compound & symmetry & functional & remark & result \\
\hline
Zr$_4$FeZn$_3$ & P4/mmm, tetragonal & r2SCAN & the magnetic order is undecided & maximum local magnetic moment 1.81 μB; saturation magnetization 0.00 T; modulus of the electron spin polarization P(E$_F$) 0.00 %; energy of the lowest non-ferromagnetic order relative to the ferromagnetic state -3 meV per magnetic atom \\
MnSc$_7$V$_8$O$_{32}$ & P1, triclinic & r2SCAN & the magnetic order is undecided & maximum local magnetic moment 3.30 μB; saturation magnetization 0.09 T; energy of the lowest non-ferromagnetic order relative to the ferromagnetic state 0.0 meV per magnetic atom \\